Relaxed structures from a DFT study of these cases:
- tetrakis(dimethylamido)hafnium adsorbed on a full inhibitor layer of phenylphosphonic acid (bound by PhPO3H2 + OH* → PC6H5O3* + H* + H2O; 3.3 per nm²) on amorphous HfO2 with 6.7 OH per nm²
- the reaction [C6H5O3P]H* + Hf(NMe2)4 → [C6H5O3P]Hf(NMe2)3* + HNMe2 (Hf(NMe2)4 = tetrakis(dimethylamido)hafnium) at a full inhibitor layer of phenylphosphonic acid (bound by PhPO3H2 + OH* → PC6H5O3* + H* + H2O; 3.3 per nm²) on amorphous HfO2 with 6.7 OH per nm²
- the reaction Hf(NMe2)4 → HfC8H24N4(H)* (in which the surface's O-H bond parts, with what it took from the surface in brackets; Hf(NMe2)4 = tetrakis(dimethylamido)hafnium) at a full inhibitor layer of phenylphosphonic acid (bound by PhPO3H2 + OH* → PC6H5O3* + H* + H2O; 3.3 per nm²) on amorphous HfO2 with 6.7 OH per nm²
- the reaction O-H* + Hf(NMe2)4 → O-Hf(NMe2)3* + HNMe2 (Hf(NMe2)4 = tetrakis(dimethylamido)hafnium) at a full inhibitor layer of phenylphosphonic acid (bound by PhPO3H2 + OH* → PC6H5O3* + H* + H2O; 3.3 per nm²) on amorphous HfO2 with 6.7 OH per nm²
- tetrakis(dimethylamido)hafnium adsorbed on a full inhibitor layer of phenylphosphonic acid (bound by PhPO3H2 + OH* → PC6H5O3* + H* + H2O; 3.3 per nm²), less one molecule per cell, on amorphous HfO2 with 6.7 OH per nm²
- the reaction Hf(NMe2)4 → HfC8H24N4(H)* (in which the surface's O-H bond parts, with what it took from the surface in brackets; Hf(NMe2)4 = tetrakis(dimethylamido)hafnium) at a full inhibitor layer of phenylphosphonic acid (bound by PhPO3H2 + OH* → PC6H5O3* + H* + H2O; 3.3 per nm²), less one molecule per cell, on amorphous HfO2 with 6.7 OH per nm²
- the reaction O-H* + Hf(NMe2)4 → O-Hf(NMe2)3* + HNMe2 (Hf(NMe2)4 = tetrakis(dimethylamido)hafnium) at a full inhibitor layer of phenylphosphonic acid (bound by PhPO3H2 + OH* → PC6H5O3* + H* + H2O; 3.3 per nm²), less one molecule per cell, on amorphous HfO2 with 6.7 OH per nm²
- the reaction [C6H5O3P]H* + Hf(NMe2)4 → [C6H5O3P]Hf(NMe2)3* + HNMe2 (Hf(NMe2)4 = tetrakis(dimethylamido)hafnium) at a full inhibitor layer of phenylphosphonic acid (bound by PhPO3H2 + OH* → PC6H5O3* + H* + H2O; 3.3 per nm²), less one molecule per cell, on amorphous HfO2 with 6.7 OH per nm²

They can include metastable forms and reference structures, such as a clean host or a free molecule. Learned potentials proposed many of the starting structures, and made any amorphous part.

A slab (C30H51Hf29N3O71P4), relaxed in r2SCAN+rVV10 with the first 49 atoms held:
188
Lattice="11.0452 0 0 -0.3012 10.8186 0 0 0 35" pbc="T T F"
H 3.936 6.808 6
O 4.147 7.473 6.655
H 0.503 1.544 7.021
H 2.618 3.776 7.005
O 1.034 0.885 7.479
O 1.971 3.436 7.627
H 6.892 8.544 7.691
O 1.544 9.102 7.869
O 9.528 8.735 8.066
Hf 3.057 7.979 8.209
H 4.377 10.627 8.22
O 2.018 6.307 8.3
O 4.565 9.685 8.311
O 6.901 8.257 8.61
Hf -0.088 9.996 8.559
O 10.165 4.413 8.75
Hf 2.333 1.742 8.914
O 4.261 1.958 8.916
Hf 1.026 4.792 8.981
H 6.879 6.044 8.958
O 9.872 0.572 9.287
O 6.962 5.309 9.578
O 7.571 2.533 9.751
Hf 8.725 8.243 9.782
O 1.72 0.124 9.932
Hf 5.617 9.168 10.042
O 1.548 3.061 10.13
Hf 8.717 4.309 10.109
O 3.958 7.954 10.117
Hf 5.618 2.347 10.356
O 9.403 6.454 10.389
O 10.53 9.066 10.431
O 5.564 0.263 10.567
Hf 8.797 1.012 10.78
O 7.66 9.826 10.836
O 0.983 5.385 10.872
O 5.046 4.194 10.951
O 6.887 7.56 10.973
O 9.74 2.813 11.216
Hf 6.206 5.764 11.69
O 1.466 8.172 11.661
Hf 0.733 10.249 11.7
Hf -0.152 6.857 11.828
Hf 0.517 3.438 11.92
O 7.726 4.499 11.956
O 4.279 2.079 12.061
O 6.846 1.814 12.203
Hf 3.387 7.977 12.179
O 5.192 9.052 12.168
O 10.045 0.166 12.218
O 1.051 1.488 12.345
O 4.14 6.121 12.35
O 10.283 5.014 12.621
O 2.843 10.194 12.571
Hf 5.229 0.318 12.674
O 9.369 8.093 12.749
Hf 3.978 3.922 12.845
Hf 7.318 8.723 12.798
O 2.05 4.032 13.259
Hf 7.555 3.144 13.529
O 6.692 6.91 13.466
O 5.788 4.383 13.63
O 6.721 10.508 13.61
O 0.492 9.837 13.717
O 0.415 6.807 13.886
Hf 10.848 1.042 13.967
O 8.932 1.786 14.082
O 0.029 3.124 14.203
O 3.04 8.146 14.215
O 4.454 0.224 14.603
H 5.738 4.818 14.557
O 8.216 4.824 14.584
Hf 10.188 5.034 14.641
Hf 10.031 8.567 14.65
Hf 2.364 10.118 14.647
O 3.896 2.814 14.774
O 7.922 8.679 14.877
O 1.726 1.105 15.011
O 6.621 2.099 15.02
O 3.354 5.368 15.146
Hf 1.998 6.776 15.176
Hf 7.986 0.388 15.299
Hf 1.941 3.168 15.271
O 9.628 10.492 15.265
Hf 7.491 6.627 15.364
O 9.542 6.788 15.554
O 0.859 5.082 15.926
O 5.922 5.456 15.944
O 0.824 8.54 15.854
Hf 4.99 1.598 16.024
O 6.394 0.084 16.523
O 9.575 4.125 16.64
O 3.156 9.537 16.698
O 0.448 2.539 16.759
H 0.52 4.969 16.823
H 0.79 8.681 16.809
O 9.041 1.66 16.9
Hf 4.295 5.52 17.001
O 3.004 3.778 17.117
O 2.684 6.902 17.143
P 10.039 2.772 17.202
H 3.034 7.811 17.271
H 6.154 10.192 17.291
O 7.478 7.207 17.362
O 3.461 1.019 17.552
H 7.915 4.154 17.572
O 5.767 2.525 17.703
H 0.494 0.835 17.791
H 2.924 3.206 17.89
O 5.055 7.236 17.959
P 2.92 10.385 17.956
C 0.09 10.676 18.239
P 6.439 7.827 18.311
O 6.46 9.329 18.319
H 8.994 10.684 18.295
O 7.497 4.185 18.461
C 1.245 9.94 18.478
C 9.891 10.118 18.502
P 6.09 3.564 18.74
H 0.674 4.505 18.773
O 5.025 4.65 18.78
C 10.193 2.986 18.993
C 1.12 8.625 18.997
C 9.783 8.827 18.994
H 1.995 7.985 19.092
C -0.129 8.068 19.235
H 8.809 8.416 19.184
O 3.663 9.956 19.228
C 0.049 3.946 19.466
H 8.737 1.525 19.562
H 8.29 5.835 19.633
H 10.83 7.052 19.606
H 6.273 0.799 19.688
C 9.446 2.262 19.915
C 6.902 7.43 20.017
H 3.323 1.62 20.073
H 3.729 7.101 20.082
C 6.2 2.852 20.365
C 7.839 6.465 20.387
C 6.282 1.47 20.542
H 5.697 9.057 20.703
C 0.182 4.188 20.826
C 6.384 8.276 21.002
Hf 2.495 9.63 21.03
C 3.053 1.826 21.113
H 2.075 2.327 21.122
C 3.625 6.86 21.145
H 0.884 4.936 21.176
C 9.583 2.493 21.279
H 6.088 4.769 21.327
H 2.841 6.093 21.261
H 4.574 6.399 21.44
H 3.792 2.532 21.507
C 6.178 3.702 21.472
H 9.837 10.115 21.529
C 10.471 3.456 21.737
C 8.205 6.316 21.721
H 0.359 0.507 21.793
C 6.351 0.955 21.831
N 3.016 0.606 21.904
H 10.31 7.797 21.86
N 3.34 8.042 21.941
H 8.988 1.919 21.979
H 8.928 5.555 21.989
N 0.709 9.337 22.01
H 6.11 10.705 21.975
C 10.731 10.356 22.127
H 0.9 7.261 22.282
C 6.745 8.122 22.333
C 0.171 8.061 22.422
C 7.649 7.131 22.699
C 6.262 3.18 22.754
H 10.58 3.637 22.801
C 6.348 1.803 22.933
H 6.323 8.778 23.087
H 10.392 10.461 23.172
C 2.804 0.9 23.303
H 1.911 1.528 23.446
C 3.398 7.752 23.355
H -0.119 8.076 23.487
H 6.248 3.847 23.608
H 2.694 6.952 23.631
H 3.66 1.445 23.726
H 7.942 7.015 23.737
H 4.402 7.415 23.65
H 6.407 1.388 23.933
H 3.144 8.635 23.944
H 2.357 10.801 23.875

A slab (C26H53Hf29N4O69P3), relaxed in r2SCAN+rVV10 with the first 49 atoms held:
184
Lattice="11.0452 0 0 -0.3012 10.8186 0 0 0 32.5" pbc="T T F"
H 3.936 6.808 6
O 4.147 7.473 6.655
H 0.503 1.544 7.021
H 2.618 3.776 7.005
O 1.034 0.885 7.479
O 1.971 3.436 7.627
H 6.892 8.544 7.691
O 1.544 9.102 7.869
O 9.528 8.735 8.066
Hf 3.057 7.979 8.209
H 4.377 10.627 8.22
O 2.018 6.307 8.3
O 4.565 9.685 8.312
O 6.901 8.257 8.61
Hf -0.088 9.996 8.559
O 10.165 4.413 8.75
Hf 2.333 1.742 8.914
O 4.261 1.958 8.916
Hf 1.026 4.792 8.981
H 6.879 6.044 8.958
O 9.872 0.572 9.287
O 6.962 5.309 9.578
O 7.571 2.533 9.751
Hf 8.725 8.243 9.782
O 1.72 0.124 9.932
Hf 5.617 9.168 10.042
O 1.548 3.061 10.13
Hf 8.717 4.309 10.109
O 3.958 7.954 10.117
Hf 5.618 2.347 10.356
O 9.403 6.454 10.389
O 10.53 9.066 10.431
O 5.564 0.263 10.567
Hf 8.797 1.012 10.78
O 7.66 9.826 10.836
O 0.983 5.385 10.872
O 5.046 4.194 10.951
O 6.887 7.56 10.973
O 9.74 2.813 11.216
Hf 6.206 5.764 11.69
O 1.466 8.172 11.661
Hf 0.733 10.249 11.7
Hf -0.152 6.857 11.828
Hf 0.517 3.438 11.92
O 7.726 4.499 11.956
O 4.279 2.079 12.061
O 6.846 1.814 12.203
Hf 3.387 7.977 12.179
O 5.192 9.052 12.168
O 10.05 0.146 12.217
O 1.042 1.474 12.333
O 4.14 6.125 12.361
O 2.868 10.212 12.541
O 10.293 5.031 12.639
Hf 5.243 0.316 12.66
Hf 3.972 3.922 12.821
O 9.378 8.093 12.762
Hf 7.337 8.739 12.782
O 2.047 3.978 13.207
O 6.715 6.933 13.43
Hf 7.578 3.149 13.524
O 5.791 4.368 13.585
O 6.715 10.505 13.609
O 0.519 9.832 13.749
O 0.431 6.833 13.923
Hf 10.859 1.044 13.965
O 8.936 1.747 14.048
O 0.014 3.136 14.187
O 3.006 8.177 14.243
H 5.741 4.914 14.477
O 4.496 0.273 14.609
O 8.175 4.852 14.563
Hf 2.392 10.203 14.604
Hf 10.158 5.045 14.675
Hf 10.051 8.546 14.673
O 3.893 2.851 14.809
O 7.92 8.712 14.901
O 1.75 1.163 14.963
O 6.7 2.105 15.064
O 3.167 5.241 15.115
Hf 8.023 0.36 15.302
Hf 1.884 3.214 15.264
Hf 7.466 6.663 15.336
Hf 1.991 6.828 15.27
O 9.666 10.481 15.276
O 9.498 6.786 15.557
O 5.778 5.638 15.701
Hf 5.032 1.699 16.002
O 0.8 5.108 15.997
O 0.676 8.338 16.043
O 9.54 4.042 16.534
O 6.424 0.118 16.637
O 0.352 2.399 16.74
O 2.71 9.852 16.695
O 8.934 1.59 16.817
Hf 4.296 5.126 16.843
H 0.451 4.963 16.888
H 0.722 8.723 16.925
H 5.901 10.05 16.996
P 9.947 2.697 17.141
O 3.013 6.843 17.094
H 6.409 3.624 17.2
O 2.775 3.687 17.202
H 0.044 10.674 17.221
O 5.476 3.379 17.27
O 7.39 7.061 17.406
O 3.741 1.211 17.635
H 3.324 7.623 17.568
H 2.914 2.9 17.752
O 5.446 8.559 17.78
P 2.898 10.638 17.995
P 6.188 7.332 18.311
C 0.131 10.6 18.299
O 5.259 6.102 18.399
H 4.59 9.296 18.502
H 9.064 10.383 18.582
C 9.874 2.872 18.93
H 1.145 6.097 18.865
C 1.377 10.696 18.921
H 7.724 2.745 19.019
O 3.848 9.911 18.968
C 10.029 10.454 19.069
H 0.952 2.96 19.164
H 1.249 7.803 19.365
C 8.64 2.878 19.586
C -0.002 2.998 19.676
C 1.451 6.768 19.686
H 2.688 4.18 19.801
H 2.542 6.668 19.783
H 6.651 9.785 19.814
H 4.439 3.998 20.025
H 10.007 5.865 20.01
C 6.689 7.639 20.003
C 1.459 10.691 20.318
H 3.341 2.693 20.507
C 3.454 3.79 20.475
H 6.757 5.551 20.509
C 6.815 8.944 20.481
C 10.12 10.431 20.454
H 10.06 7.547 20.574
C 10.389 6.523 20.806
H 2.426 10.754 20.799
N 0.782 6.436 20.919
C 6.87 6.565 20.877
C 8.584 3.026 20.966
H 9.225 10.314 21.049
C -0.057 3.123 21.058
C 0.308 10.567 21.079
H 2.977 8.503 21.415
H 7.622 3.033 21.468
H 0.863 3.181 21.633
C 9.759 3.148 21.704
H 9.912 6.218 21.738
N 3.325 4.392 21.781
C 7.118 9.169 21.819
H 5.389 4.268 22.242
C 7.177 6.794 22.21
H 7.188 10.185 22.191
H 0.376 10.559 22.161
H 4.482 8.661 22.327
Hf 1.993 5.808 22.415
C 3.393 8.554 22.424
C 4.405 4.001 22.661
C 7.302 8.096 22.683
H 4.41 2.915 22.845
H 9.717 3.257 22.782
H 7.314 5.955 22.884
H 3.012 9.48 22.889
N 3.033 7.385 23.196
H 4.32 4.499 23.633
H 7.53 8.274 23.727
N 0.959 5.005 23.967
H -0.074 6.836 24.009
H 1.832 3.12 24.195
H 9.987 5.439 24.467
C -0.048 5.874 24.537
C 3.6 7.429 24.524
H 4.702 7.453 24.5
H 0.12 3.184 24.645
C 1.068 3.746 24.66
H 3.294 6.555 25.106
H 3.272 8.325 25.077
H 0.146 6.093 25.598
H 1.338 3.882 25.719

A slab (C26H53Hf29N4O69P3), relaxed in r2SCAN+rVV10 with the first 49 atoms held:
184
Lattice="11.0452 0 0 -0.3012 10.8186 0 0 0 32.5" pbc="T T F"
H 3.936 6.808 6
O 4.147 7.473 6.655
H 0.503 1.544 7.021
H 2.618 3.776 7.005
O 1.034 0.885 7.479
O 1.971 3.436 7.627
H 6.892 8.544 7.691
O 1.544 9.102 7.87
O 9.528 8.735 8.066
Hf 3.057 7.979 8.209
H 4.377 10.627 8.22
O 2.018 6.307 8.3
O 4.565 9.685 8.312
O 6.901 8.257 8.61
Hf -0.088 9.996 8.559
O 10.165 4.413 8.75
Hf 2.333 1.742 8.914
O 4.261 1.958 8.916
Hf 1.026 4.792 8.981
H 6.879 6.044 8.958
O 9.872 0.572 9.287
O 6.962 5.309 9.578
O 7.571 2.533 9.751
Hf 8.725 8.243 9.782
O 1.72 0.124 9.932
Hf 5.617 9.168 10.042
O 1.548 3.061 10.13
Hf 8.717 4.309 10.109
O 3.958 7.954 10.117
Hf 5.618 2.347 10.356
O 9.403 6.454 10.389
O 10.53 9.066 10.431
O 5.564 0.263 10.567
Hf 8.797 1.012 10.78
O 7.66 9.826 10.836
O 0.983 5.385 10.872
O 5.046 4.194 10.951
O 6.887 7.56 10.973
O 9.74 2.813 11.216
Hf 6.206 5.764 11.69
O 1.466 8.172 11.661
Hf 0.733 10.249 11.7
Hf -0.152 6.857 11.828
Hf 0.517 3.438 11.92
O 7.726 4.499 11.956
O 4.279 2.079 12.061
O 6.846 1.814 12.203
Hf 3.387 7.977 12.179
O 5.192 9.052 12.168
O 10.046 0.151 12.22
O 1.046 1.473 12.334
O 4.141 6.125 12.359
O 2.872 10.212 12.529
O 10.291 5.031 12.63
Hf 5.253 0.321 12.662
Hf 3.971 3.921 12.818
O 9.376 8.091 12.757
Hf 7.335 8.741 12.782
O 2.049 4.003 13.216
O 6.702 6.934 13.421
Hf 7.563 3.151 13.53
O 5.783 4.378 13.593
O 6.719 10.51 13.616
O 0.514 9.833 13.752
O 0.44 6.827 13.929
Hf 10.853 1.047 13.966
O 8.93 1.764 14.064
O 0.018 3.133 14.172
O 2.991 8.174 14.243
O 8.171 4.849 14.549
H 5.72 4.914 14.486
O 4.5 0.287 14.605
Hf 2.401 10.212 14.579
Hf 10.16 5.045 14.663
Hf 10.041 8.548 14.672
O 3.888 2.855 14.791
O 7.916 8.702 14.892
O 1.749 1.163 14.966
O 6.674 2.107 15.068
O 3.186 5.275 15.168
Hf 8.013 0.382 15.314
Hf 1.888 3.216 15.255
Hf 7.462 6.649 15.312
Hf 1.977 6.843 15.305
O 9.649 10.487 15.271
O 9.492 6.778 15.535
O 5.772 5.647 15.729
Hf 5.003 1.706 16.022
O 0.799 5.095 15.981
O 0.621 8.304 16.071
O 9.532 4.049 16.509
O 2.718 9.783 16.63
O 6.428 0.155 16.653
O 0.353 2.406 16.731
O 8.939 1.61 16.847
H 0.481 4.953 16.883
Hf 4.298 5.157 16.891
H 0.656 8.735 16.932
P 9.954 2.723 17.142
H 0.099 10.736 17.071
O 2.805 3.65 17.178
H 6.408 3.595 17.195
O 2.896 6.779 17.2
H 6 10.144 17.159
O 5.468 3.389 17.282
O 7.447 7.033 17.371
O 3.77 1.082 17.67
H 2.832 2.922 17.813
H 3.069 7.492 17.824
P 2.891 10.506 17.969
O 5.765 8.709 18.101
C 0.116 10.535 18.135
H 9.031 10.318 18.253
O 5.251 6.243 18.396
P 6.349 7.328 18.385
H 4.69 9.231 18.59
C 9.963 10.315 18.803
C 1.325 10.528 18.836
C 9.933 3 18.92
H 7.913 3.761 18.931
O 3.76 9.694 18.943
H 0.892 2.321 19.237
H 9.068 6.873 19.303
C 8.79 3.53 19.527
H 5.797 1.208 19.584
H 7.562 1.193 19.688
C 0.008 2.737 19.705
H 4.183 4.419 19.686
H 4.061 2.657 19.771
C 7.092 7.307 20.013
H 6.336 10.54 20.042
H 2.62 3.66 20.052
C 6.642 0.816 20.157
C 3.703 3.587 20.229
C 8.454 7.062 20.175
C 9.959 10.121 20.177
C 1.311 10.363 20.227
H 9.026 9.936 20.691
H 2.244 10.364 20.778
C 8.769 3.779 20.891
C 0.107 10.17 20.889
H 5.232 7.748 21.012
C -0.011 2.982 21.073
C 6.291 7.545 21.135
H 7.88 4.197 21.346
C 9.012 7.052 21.45
N 6.554 1.197 21.553
N 4.018 3.636 21.637
H 10.071 6.855 21.568
H 0.868 2.76 21.67
C 9.891 3.503 21.668
H 3.902 5.744 21.789
H 8.634 1.048 21.933
H 0.099 10.032 21.964
H 2.396 4.889 22.16
C 7.674 0.671 22.313
C 3.492 4.834 22.255
H 7.403 10.389 22.268
C 6.85 7.526 22.405
Hf 5.077 2.153 22.568
C 8.213 7.28 22.562
H 9.871 3.697 22.735
H 2.977 9.502 22.695
H 4.718 9.836 22.708
H 6.447 4.567 23.119
N 3.834 0.667 23.205
C 3.775 10.061 23.212
H 1.712 0.578 23.266
H 3.74 4.862 23.319
H 6.226 7.706 23.273
H 7.599 0.96 23.367
H 8.648 7.266 23.555
C 2.565 1.006 23.815
H 2.424 2.092 23.837
C 6.546 4.176 24.139
H 3.827 9.66 24.237
N 5.811 2.938 24.294
H 7.623 4.054 24.342
H 6.171 4.962 24.814
H 2.502 0.644 24.853
C 5.877 2.419 25.638
H 5.298 1.498 25.717
H 6.913 2.196 25.941
H 5.478 3.137 26.371

A slab (C26H53Hf29N4O69P3), relaxed in r2SCAN+rVV10 with the first 49 atoms held:
184
Lattice="11.0452 0 0 -0.3012 10.8186 0 0 0 32.5" pbc="T T F"
H 3.936 6.808 6
O 4.147 7.473 6.655
H 0.503 1.544 7.021
H 2.618 3.776 7.005
O 1.034 0.885 7.479
O 1.971 3.436 7.627
H 6.892 8.544 7.691
O 1.544 9.102 7.869
O 9.528 8.735 8.066
Hf 3.057 7.979 8.209
H 4.377 10.627 8.22
O 2.018 6.307 8.3
O 4.565 9.685 8.312
O 6.901 8.257 8.61
Hf -0.088 9.996 8.559
O 10.165 4.413 8.75
Hf 2.333 1.742 8.914
O 4.261 1.958 8.916
Hf 1.026 4.792 8.981
H 6.879 6.044 8.958
O 9.872 0.572 9.287
O 6.962 5.309 9.578
O 7.571 2.533 9.751
Hf 8.725 8.243 9.782
O 1.72 0.124 9.932
Hf 5.617 9.168 10.042
O 1.548 3.061 10.13
Hf 8.717 4.309 10.109
O 3.958 7.954 10.117
Hf 5.618 2.347 10.356
O 9.403 6.454 10.389
O 10.53 9.066 10.431
O 5.564 0.263 10.567
Hf 8.797 1.012 10.78
O 7.66 9.826 10.836
O 0.983 5.385 10.872
O 5.046 4.194 10.951
O 6.887 7.56 10.973
O 9.74 2.813 11.216
Hf 6.206 5.764 11.69
O 1.466 8.172 11.661
Hf 0.733 10.249 11.7
Hf -0.152 6.857 11.828
Hf 0.517 3.438 11.92
O 7.726 4.499 11.956
O 4.279 2.079 12.061
O 6.846 1.814 12.203
Hf 3.387 7.977 12.179
O 5.192 9.052 12.168
O 10.049 0.146 12.218
O 1.042 1.474 12.333
O 4.14 6.125 12.362
O 2.869 10.213 12.541
O 10.292 5.031 12.638
Hf 5.244 0.317 12.661
Hf 3.972 3.921 12.821
O 9.377 8.094 12.761
Hf 7.337 8.738 12.782
O 2.047 3.98 13.208
O 6.716 6.931 13.428
Hf 7.576 3.149 13.523
O 5.791 4.368 13.584
O 6.716 10.505 13.61
O 0.519 9.832 13.75
O 0.43 6.832 13.922
Hf 10.858 1.044 13.966
O 8.936 1.749 14.05
O 0.014 3.137 14.186
O 3.004 8.178 14.241
H 5.739 4.914 14.478
O 4.498 0.274 14.61
O 8.176 4.847 14.566
Hf 2.394 10.205 14.603
Hf 10.159 5.044 14.672
Hf 10.049 8.547 14.673
O 3.893 2.852 14.808
O 7.92 8.71 14.9
O 1.752 1.164 14.961
O 6.697 2.105 15.063
O 3.166 5.242 15.119
Hf 8.021 0.363 15.303
Hf 1.885 3.215 15.264
Hf 7.466 6.66 15.334
Hf 1.989 6.829 15.271
O 9.664 10.482 15.276
O 9.498 6.784 15.553
O 5.777 5.637 15.699
Hf 5.03 1.7 16.004
O 0.801 5.107 15.997
O 0.67 8.332 16.046
O 9.547 4.046 16.542
O 6.426 0.125 16.64
O 0.353 2.396 16.732
O 2.707 9.848 16.693
O 8.933 1.596 16.819
Hf 4.296 5.13 16.845
H 0.435 4.965 16.881
H 0.713 8.718 16.928
H 5.917 10.064 17.024
P 9.951 2.698 17.142
O 3.01 6.846 17.093
H 6.411 3.622 17.199
O 2.779 3.684 17.202
H 0.046 10.67 17.201
O 5.478 3.382 17.271
O 7.392 7.053 17.4
O 3.744 1.202 17.642
H 3.293 7.619 17.594
H 2.919 2.899 17.754
O 5.489 8.587 17.832
P 2.891 10.631 17.996
P 6.206 7.331 18.323
C 0.123 10.594 18.28
O 5.254 6.117 18.395
H 4.594 9.299 18.529
H 9.053 10.373 18.542
C 9.897 2.865 18.932
H 1.193 6.093 18.918
C 1.363 10.69 18.914
O 3.826 9.895 18.978
C 10.014 10.445 19.038
H 7.75 2.717 19.051
H 0.977 2.971 19.138
H 1.289 7.798 19.42
C 8.672 2.858 19.606
C 0.03 2.998 19.663
C 1.514 6.764 19.731
H 2.736 4.17 19.807
H 2.609 6.679 19.8
H 6.607 9.726 19.939
H 4.493 3.981 19.969
C 6.739 7.579 20.015
H 10.077 5.863 20.133
C 1.431 10.682 20.311
H 6.919 5.471 20.408
C 10.09 10.422 20.424
H 3.409 2.675 20.476
C 3.524 3.772 20.45
C 6.822 8.861 20.558
H 10.158 7.545 20.699
C 6.991 6.469 20.826
H 2.393 10.744 20.803
C 10.489 6.519 20.917
C 8.635 3.004 20.986
C -0.006 3.119 21.047
N 0.883 6.424 20.983
H 9.189 10.304 21.01
C 0.272 10.555 21.061
H 7.679 3.002 21.502
H 2.957 8.563 21.533
H 0.92 3.184 21.609
C 9.818 3.135 21.709
N 3.441 4.362 21.766
H 10.043 6.212 21.864
C 7.149 9.029 21.898
H 0.33 10.546 22.143
H 5.514 4.206 22.167
C 7.32 6.642 22.162
H 7.19 10.026 22.321
Hf 2.126 5.772 22.44
H 4.453 8.804 22.442
C 3.378 8.598 22.541
C 4.539 3.95 22.611
C 7.399 7.922 22.7
H 4.532 2.863 22.789
H 9.791 3.243 22.788
H 7.515 5.776 22.785
H 2.923 9.46 23.06
N 3.133 7.358 23.246
H 4.489 4.443 23.588
H 7.647 8.056 23.747
N 1.117 4.917 23.986
H 1.999 3.022 24.066
H 0.07 6.732 24.18
H 4.82 7.483 24.521
H 0.307 3.055 24.588
C 1.254 3.618 24.598
H 10.171 5.298 24.609
C 3.725 7.369 24.564
C 0.133 5.743 24.652
H 3.504 6.439 25.096
H 3.337 8.198 25.178
H 1.567 3.692 25.651
H 0.377 5.903 25.714
